Simulation summary

Formula, Symmetry, Case, Theory, Remark, Result
NaBa2VO5, Pnma, native O interstitial, DFT (r2SCAN), -, binding energy of a single interstitial O atom 0.23 eV; change in cell volume induced by one extra oxygen atom 44.7 Å3; difference in total cell magnetic moment (with minus without one interstitial O atom) 0.00 Bohr magnetons
Zr6Au2O, I4/mmm, interstitial O, DFT (r2SCAN), -, binding energy of a single interstitial O atom 5.33 eV; change in cell volume induced by one extra oxygen atom -0.5 Å3; difference in total cell magnetic moment (with minus without one interstitial O atom) 0.00 Bohr magnetons
Hf5Ge3Si, Pnma, interstitial O, DFT (r2SCAN), -, binding energy of a single interstitial O atom 3.19 eV; change in cell volume induced by one extra oxygen atom 7.7 Å3; difference in total cell magnetic moment (with minus without one interstitial O atom) 0.00 Bohr magnetons
KNdCuO3, C2/m, native O interstitial, DFT (r2SCAN), 4f moments left out, binding energy of a single interstitial O atom 0.13 eV; change in cell volume induced by one extra oxygen atom 7.9 Å3; difference in total cell magnetic moment (with minus without one interstitial O atom) 2 Bohr magnetons; magnitude of the relaxation volume of a single O interstitial 7.9 Å3
Cs2ZrO3, Cmc21, native O interstitial, DFT (r2SCAN), -, binding energy of a single interstitial O atom 0.08 eV; change in cell volume induced by one extra oxygen atom 9.5 Å3; difference in total cell magnetic moment (with minus without one interstitial O atom) 0.00 Bohr magnetons
LaGdAc2O6, Pm, interstitial O, DFT (r2SCAN), -, binding energy of a single interstitial O atom 0.15 eV; change in cell volume induced by one extra oxygen atom 18.2 Å3; difference in total cell magnetic moment (with minus without one interstitial O atom) 0.00 Bohr magnetons
orthorhombic TiNiSi, Pnma, interstitial O, DFT (r2SCAN), -, binding energy of a single interstitial O atom 1.92 eV; change in cell volume induced by one extra oxygen atom 8.5 Å3; difference in total cell magnetic moment (with minus without one interstitial O atom) 0.00 Bohr magnetons
Na9Li19Si7O28, P1, interstitial O, DFT (r2SCAN), -, binding energy of a single interstitial O atom 0.29 eV; change in cell volume induced by one extra oxygen atom 8.0 Å3; difference in total cell magnetic moment (with minus without one interstitial O atom) 0.00 Bohr magnetons
Na10Li18Si7O28, P1, interstitial O, DFT (r2SCAN), -, binding energy of a single interstitial O atom 0.27 eV; change in cell volume induced by one extra oxygen atom 10.5 Å3; difference in total cell magnetic moment (with minus without one interstitial O atom) 0.00 Bohr magnetons
Ba7V4O17, R-3m, native O interstitial, DFT (r2SCAN), -, binding energy of a single interstitial O atom 1.12 eV; change in cell volume induced by one extra oxygen atom 10.5 Å3; difference in total cell magnetic moment (with minus without one interstitial O atom) 0.00 Bohr magnetons
TiCoGe, Pnma, interstitial O, DFT (r2SCAN), -, binding energy of a single interstitial O atom 1.66 eV; change in cell volume induced by one extra oxygen atom 7.0 Å3; difference in total cell magnetic moment (with minus without one interstitial O atom) 0.05 Bohr magnetons
SrZrO3, Pnma, native O interstitial, DFT (r2SCAN), -, binding energy of a single interstitial O atom -0.78 eV; change in cell volume induced by one extra oxygen atom 7.0 Å3; difference in total cell magnetic moment (with minus without one interstitial O atom) 0.00 Bohr magnetons